HgSnZn2Te4 (space group C2/m, No. 12) by N12 (remark: doubtful: it includes the strain energy of another functional's geometry) => formation energy -0.13 eV/atom
SrIr3Al2 (space group P6/mmm, No. 191) by SCAN+rVV10 (remark: doubtful: it includes the strain energy of another functional's geometry) => formation energy -0.75 eV/atom
MnNi6 (space group C2/m, No. 12) by r2SCAN (remark: doubtful: it includes the strain energy of another functional's geometry) => formation energy -0.05 eV/atom
Sb2Ga2Se3Te3 (space group P2/m) by HSE06+D3(BJ) (remark: doubtful: it includes the strain energy of another functional's geometry) => formation energy -0.23 eV/atom
ordered Sr1.5Ca1.5Pb5 (space group C2, No. 5) by HSE06 => formation energy -0.46 eV/atom
Ag6In2SnSb (space group P-6m2, No. 187) by SevenNet-0 (machine-learned potential) => formation energy 0.04 eV/atom
Mg2Ni3As (space group R-3m, No. 166) by LDA (remark: doubtful: it includes the strain energy of another functional's geometry) => formation energy -0.41 eV/atom
Ba2CdAs2 (space group Ibam, No. 72) by r2SCAN => formation energy -1.13 eV/atom
UCuGa (space group P-62m, No. 189) by r2SCAN => formation energy -0.16 eV/atom
Sc4CoPt3 (space group Pmm2, No. 25) by PBEsol => formation energy -0.92 eV/atom
PbPtN (space group P4_2/mmc, No. 131) by SevenNet-l3i5 (machine-learned potential) => formation energy 0.32 eV/atom
Zr4CoSi4 (space group C2/m, No. 12) by r2SCAN => formation energy -0.94 eV/atom